Computed values

gas-phase negative ion formation via e⁻ + RhF(CO)₂ → Rh(CO)₂ + F⁻ was studied in CCSD(T)//ωB97X-D3(BJ) (remark: not checked against measurements), where its reaction threshold energy from thermochemistry at 0 K equals 1.15 eV.
interstitial H in non-crystalline Ga₂O₃ (EF − E_CBM = 0, Δμ = 0 with respect to ½H₂) was studied in DFT-r2SCAN (remark: a learned potential made the glass; not checked against measurements), where its standard deviation of the formation energy over sites, charge state +1 equals 0.18 eV, its standard deviation of the formation energy over sites, charge state -1 equals 0.35 eV and its σ(E_form) over sites (q = -1, hydride only at q = -1) equals 0.36 eV.
Within ωB97M-V/SMD//B3LYP-D4 with no outer waters, Ru(C₃H₂O₄)₂(H₂O)₂⁻ (aq) (octahedral, doublet, ligand bound by 4 carboxyl O; ligand, in any protonation state: malonate) is found to have a Ru partial atomic charge (IAO) of 1.34 e, a mean intrinsic atomic orbital charge per malonate ligand of -1.36 e, an average intrinsic atomic orbital (IAO) charge per coordinated water molecule of 0.19 e, a highest IAO charge on any H atom of 0.443 e and a spin population ρs(Ru) of 0.91.
Within LC-ωPBE-D3(BJ)/SMD//B3LYP-D4, the aqueous cleavage of the Si-H bond of SiH2(SiH3)-H (a cluster model of silicon) by OH⁻ (3 further explicit waters, etchant at 1 mol/L, associative path) (remark: this method missed its lab check) is found to have a Gibbs energy of activation at 25 °C taken as the largest increase from the reactants or any preceding minimum of 72.2 kJ mol⁻¹ and a log₁₀(k_TST/s⁻¹) per bond (25 °C, [etchant] = 1 M) of 0.1.
Within DFT-r2SCAN, B_N in wurtzite GaN (+4 charge state, B relaxes to an interstitial-like position next to the vacated site) (remark: rough, as a distortion around the defect is nearly unstable) is found to have a B–N bond-stretching force constant k (3 closest N among the neighbours of B and of its original site) of 13.9 eV/Å², a B–Ga bond-stretching force constant k (3 closest Ga among the neighbours of B and of its original site) of 7.1 eV/Å², a stretching constant k(B–Ga) for the 4th–5th nearest Ga among atoms neighboring B or its starting site of 2.9 eV/Å², a radial force constant for the 6th shortest B–Ga contact (counting Ga atoms neighbouring B or its unrelaxed site) of 0.3 eV/Å² and a radial force constant for the 7th shortest B–Ga contact (counting Ga atoms neighbouring B or its unrelaxed site) of 0.1 eV/Å².
1/6[112̄](111) slip in Ru in Fm3̄m was studied in DFT-r2SCAN, where its Burgers vector magnitude of the slip equals 1.546 angstrom.
Within DFT-r2SCAN, a Ga atom (bonded to 4 O; 2.81 Å from the defect) at interstitial H (charge -1; as H on metal; nearest metals Zn at 1.7 Å, Zn at 1.7 Å, Zn at 2.8 Å, Ga at 2.8 Å and Zn at 3.1 Å) in gallium zinc oxide (amorphous, 1 Ga per 2 Zn) (remark: not checked against measurements; a learned potential made the glass; usually not the lowest form at this charge; without the cell's charged background, about 0.2 eV higher per unit of positive charge; with the core hole its sign may differ) is found to have a Ga 1s binding energy shift in the initial-state approximation, relative to the Ga mean in the pristine film of -0.05 eV and an initial-state ΔBE(Ga 1s) vs. the same atom without the defect of -0.01 eV.
dissociation of adsorbed CH₃N(C)CH₂ into adsorbed CH₂N(C)CH₂ and an adsorbed H atom on Ni-terminated δ-Ni₂Si(100) (axes b < a < c) was studied in rev-vdW-DF2 (remark: this method missed its lab check), where its reaction barrier measured from the adsorbed reactant equals 0.87 eV.
Within r2SCAN-D4//PBE0-D3(BJ), the gas-phase reaction SbMe2Cl → SbMe2 + Cl is found to have a bond-breaking enthalpy at 298 K of 347.3 kJ mol⁻¹.
V_Ga in zinc blende GaP (charge 0, spin 3/2, about Td symmetry, nucleus: P with 4 Ga at 2.36 to 2.38 Å, 3.9 Å from the atom with the most spin, mean of 12 alike) was studied in PBEsol on HSE06 geometries, where its site spin magnetisation (Voronoi-cell integration) equals 0.043 electrons.
As on Pb's site in tetragonal PbTiO3 in P4mm (in the growth that favours it most, with chemical potentials relative to the elements of 0 eV for As and -0.43 eV for Pb) was studied in r2SCAN with HSE06 band edges (remark: not checked against measurements), where its formation energy at the VBM for charge state +1 equals -0.92 eV, its formation energy at the VBM for charge state 0 equals 1.94 eV, its formation energy at the VBM for charge state -1 equals 5.31 eV and its defect formation energy at mid-gap equals 0.61 eV.
Within RPBE//rev-vdW-DF2, the reaction Sc(MeCp)* → Sc(cyclo[C(CH2)CHCHCHCH])* + H* on Al/Sc-terminated Al3Sc(111) (remark: this method puts whole depositions too far uphill) is found to have a ΔE of reaction with adsorbates at infinite separation of 0.54 eV.
Within DFT-r2SCAN, V_O + H near the interface of a-HfO₂ on a-In₃GaZn₂O₈ (6.4 Å from interface 1 on the amorphous In₃GaZn₂O₈ side) (remark: one site in one model; a lower structure may be missing; the passivant doesn't stay bonded at the defect; a nearby site is lower; a lower state of another sort isn't counted; not checked against measurements) is found to have a hydrogen binding energy (positive when bound, relative to the free atom) for EF at the top of the valence band of amorphous In₃GaZn₂O₈ of 3.96 eV, an E_bind of H (isolated-atom reference, positive = stable against loss of the atom), EF at mid-gap of amorphous In₃GaZn₂O₈ of 3.37 eV and an energy required to remove the H atom to a free atom, with the Fermi level at the CBM of amorphous In₃GaZn₂O₈ of 2.78 eV.
the gas-phase reaction Ba(NEtMe)2 → Ba(NEtMe) + NEtMe was studied in PBE0-D3(BJ), where its d_reactant(Ba-N), leaving ligand equals 2.411 angstrom, its total WMBO to the leaving ligand equals 0.36, its relaxed force constant of the bond that breaks equals 130 N/m, its q_Bader(leaving ligand) in the reactant equals -0.75 e and its De (frozen fragment geometries) equals 260 kJ mol⁻¹.
An O atom (bonded to 2 Ga and 1 Zn; 2.92 Å from the defect) at an O vacancy holding one H (charge -1; as H on metal; the missing O was bonded to 1 Ga and 2 Zn; nearest metals Ga at 1.8 Å, Zn at 2.0 Å, Zn at 2.7 Å, Ga at 3.0 Å and Ga at 3.3 Å) in amorphous InGaZnO4 (cooled at 3 K/ps) was studied in LAK on r2SCAN geometries (remark: such values missed their lab check; a learned potential made the glass; metals trap two of the electrons, and in HSE06 such forms are almost never as stable as charge +1; includes a lasting rearrangement of the glass), where its ¹⁷O NMR quadrupolar coupling parameter C_Q equals 5.32 MHz.
Rh(acac)(CO)2 adsorbed on Rh(111) precovered with 10.2 Si per nm² (1.57 nm² cell, acac: acetylacetonate) was studied in rev-vdW-DF2, where its nearest-neighbour Rh_ads–Si_surf distance equals 2.38 angstrom, its nearest-neighbour O_ads–Si_surf distance equals 1.67 angstrom, its length of the longest C-C bond within the adsorbed species equals 1.50 angstrom, its d_max(C-O) within the adsorbate equals 1.34 angstrom, its intra-adsorbate Rh–O bond length equals 2.26 angstrom and its d_max(Rh-C) within the adsorbate equals 1.95 angstrom.
Within ωB97M-V//ωB97X-D3(BJ), the GaH₂(CO)⁺ + H + 2e⁻ channel in electron ionization of gaseous GaH₃(CO) (remark: not checked against measurements) is found to have a reaction threshold energy from thermochemistry at 0 K of 9.94 eV.
The reaction Mg* + CO(g) → Mg(CO)* at a top Mg atom (originally bonded to 5 Cl) on MgCl2(10-14) (1.56 nm² cell) was studied in ωB97M-V//r2SCAN+rVV10 (remark: not checked against measurements), where its reaction energy of the ligand's uptake equals -0.39 eV.
Within PBEsol on rescaled r2SCAN geometries, a free-standing 0.8 nm diameter [110] nanowire of W in Im-3m (14 atoms per repeat) (remark: functionals differ widely on its moments) is found to have a highest atom-resolved magnetic moment of 0.00 Bohr magnetons.
A Zn atom (bonded to 4 O at 1.92 to 2.08 Å) in gallium zinc oxide (amorphous, 1 Ga per 1 Zn) (undefected host, quenched structure no. 1) was studied in DFT-r2SCAN (remark: such values missed their lab check; a learned potential made the glass), where its electric quadrupole interaction constant C_Q(⁶⁷Zn) equals 20.4 MHz and its ηQ equals 0.82.
Zr_Hf in monoclinic HfO₂ (charge -1, spin 1/2, about C1 symmetry, nucleus: Hf with 7 O at 2.04 to 2.26 Å, 3.41 Å from the atom with the most spin) was studied in DFT-HSE06 (remark: hardly checked against measurements for such a metal; the orbital term is left out, and may be large; the isotropic part lacks core polarization), where its smallest-magnitude principal value of the ¹⁷⁷Hf hyperfine tensor equals 6.55 MHz, its ¹⁷⁷Hf HFC principal value Aii (second largest in magnitude) equals 6.92 MHz and its hafnium-177 hyperfine interaction tensor eigenvalue farthest from zero equals 7.33 MHz.
an O vacancy near the interface of SiO2 on Si0.5Ge0.5(001) strained to Si (2.7 Å into the amorphous SiO2 from interface 1, at a site bonded to 2 Si) was studied in DFT-HSE06 (remark: one site in one model; not converged with the cell's size; this method missed its lab check), where its U_eff = E(q+1) + E(q−1) − 2E(q) at q = +1 equals -2.31 eV.
Within B2GP-PLYP-D3(BJ)//ωB97X-D3(BJ), gaseous Te(OH)(OEt) (name: ethoxo(hydroxo)tellurium) (remark: not checked against measurements) is found to have a vertical IP of 8.27 eV, an IP_ad of 7.94 eV, an adiabatic electron affinity (AEA) of 1.09 eV and a vertical detachment energy (VDE) of the anion of 2.60 eV.
Within r2SCAN+rVV10, free-standing 2H-MoS₂ ML with Zr at one Mo site and an H atom adsorbed beside it (remark: the same atoms are lower as another defect; such values missed their lab check) is found to have a transition level ε(+/0) measured from the VBM of -0.21 eV, a transition level ε(+/0) measured down from the CBM of 1.98 eV, an ε(+1/0) vs. vacuum of -6.37 eV, a transition level ε(0/−) measured from the VBM of 0.70 eV, a transition level ε(0/−) measured down from the CBM of 1.07 eV and an ε(0/-1) vs. vacuum of -5.46 eV.